First-principles data

## orthorhombic CdBe2Se3 [Cmc2_1, #36]
r2SCAN+rVV10 results
density: 5.05 g/cc
cohesive energy E_c: 3.72 eV/atom

## tetragonal LuCu2O4 [I4_1/a, #88]
r²SCAN results
density: 8.22 g/cc
energy relative to competing phases: -67 meV atom⁻¹
cohesive energy E_c: 5.21 eV/atom